{"formula": "LaYSc2Zn2In2", "sg": "#115", "xc": "DFT (PBEsol)", "remark": "doubtful: the cell and its end members may not have kept one structure", "mixing energy relative to YScZnIn and LaScZnIn in the P42/mmc structure [meV atom⁻¹]": -2.777}